Computed values

With r2SCAN+rVV10, we obtain for a Cl atom (bonded to Al of the surface) of reacted BCl3 (split into BCl2 (on Al and O) and Cl (on Al)) on pristine am-Al$_{2}$O$_{3}$ surface (adsorption density 0.90 nm⁻²) (remark: one small patch, and a learned potential made the glass; other products may be lower) a r(Cl_ads–Al_surf) of 2.19 angstrom and a Δz above the uppermost heavy atom of the adsorbate-free surface of 0.4 angstrom.
Calculations on a Cl atom (in AlCl; bonded to Al) of reacted AlCl3 (split into AlCl (on N) and 2 × Cl (on Si)) on bare (10$\bar{1}$0) β-Si$_{3}$N$_{4}$ (adsorption density 0.76 nm⁻²) with r2SCAN+rVV10 (remark: other products may be lower) yield an internuclear distance of the chlorine-aluminum bond of 2.07 angstrom and a Δz above the uppermost heavy atom of the adsorbate-free surface of 3.1 angstrom.
Calculations on a Cl atom (in AlCl2; bonded to Al, and to Hf of the surface; accepting an H bond from O) of reacted AlCl3 (split into AlCl2 (on Hf and O) and Cl (on Hf)) on hydroxylated monoclinic HfO$_{2}$(001) surface (7.6 bridging OH/nm²) (adsorption density 0.95 nm⁻²) with r2SCAN+rVV10 (remark: other products may be lower) yield an internuclear distance of the chlorine-aluminum bond of 2.30 angstrom, a r(Cl_ads–Hf_surf) of 2.68 angstrom, a H···A hydrogen-bond length (accepted from O) of 2.45 angstrom and a Δz above the uppermost heavy atom of the adsorbate-free surface of 1.3 angstrom.